At the rev-vdW-DF2 level, the band of the antisymmetric Si-C stretch of CH3 bonded to Si (mixed with the motion of the slab's own bonds; rock of CH3 bonded to Si; 2 modes per cell) at the reacting site before the step O-SiMe3* + MoO2Cl2 → O-MoO2Cl* + SiMe3Cl (earlier: SiMe3(NMe2) binds at O-H and loses NMe2 as HNMe2) on α-cristobalite SiO2(101) with 4.9 single silanols per nm² (1.6 nm² cell) (remark: such values missed their lab check in r2SCAN+rVV10; less sure, as it couples to atoms that were held) shows an intensity-weighted average harmonic wavenumber of 671 cm-1.

At the DFT-PBEsol level, the band of the bend of CH bonded to two C (the 7th highest in wavenumber of 9 such; one mode per cell) at the reacting site after the step N-H* + SiPh(OMe)3 → N-SiPh(OMe)2* + MeOH on β-Si3N4(0001) with 6.0 NH2 and 6.0 NH per nm² (1.5 nm² cell) (remark: such values missed their lab check in r2SCAN+rVV10; the product may have lower forms) shows a harmonic wavenumber of 841 cm-1.

At the rev-vdW-DF2 level, the band of the antisymmetric B-H stretch of BH2 bonded to Si (one mode per cell) at the reacting site after the step BH3(g) → BH2* + H* (at two neighbouring top atoms (bare Si and bare Si)) on H/Si(111) (H-capped everywhere but the reacting site) (1.2 nm² cell) (remark: the product may have lower forms) shows a harmonic wavenumber of 2585 cm-1.